First-principles data

Crystal	Case	Method	Remark	Intensity-weighted ⟨ν̃_harm⟩ [cm^-1]
α-cristobalite SiO$_{2}$(101) surface with 4.9 single silanol groups per nm²	band of the rock of CH3 bonded to C (mixed with the C-O stretch of O bonded to C and Hf; the 2nd highest in wavenumber of 5 such; 2 modes per cell) at the reacting site after the step O-H* + Hf(OiPr)4 → O-Hf(OiPr)3* + iPrOH, cell area 1.6 nm²	GGA-PBEsol	such values missed their lab check in r2SCAN+rVV10; another conformer than in r2SCAN+rVV10; the product may have lower forms	1107